Calculated properties

With r²SCAN+rVV10, we obtain for YbBr$_{3}$ (C2/m, monoclinic) a largest on-site spin moment (sphere-integrated) of 0.79 Bohr magnetons.